Calculated properties

- amorphous HfO2 on amorphous In3GaZn2O8, Hf atom (bonded to 6 O at 1.94 to 2.68 Å; 3.2 Å from the defect's centre; 4.7 Å into the amorphous HfO2 from the interface) at an O vacancy (charge 0; 5.5 Å into the amorphous HfO2 from the interface) in a stack: hybrid DFT (HSE06) (remark: one small model of the interface) ground-state IAO charge of Hf 1.49 e